Formula & Symmetry & Method & Result \\
\hline
Mn2O(PO4) & C2/c & HSE06 hybrid DFT & calculated least direct gap 2.33 eV; density 3.99 g/cm³ \\
ZnCrWO7 & P21 & r2SCAN meta-GGA & density 4.20 g/cm³; energy above competing phases 88 meV/atom; cohesive energy 5.18 eV/atom \\